Calculated properties

Compound  Space group  Method  Remark  Largest site-resolved magnetic moment [μB]  Js [T]  Spin polarization ratio at the Fermi energy (absolute value) [%]  E(lowest non-FM order) − E(FM) [meV per magnetic atom]
Ni2Pr2I  P63/mmc  DFT-r2SCAN  4f moments left out; the magnetic order is undecided  0.34  0.05  45  0.0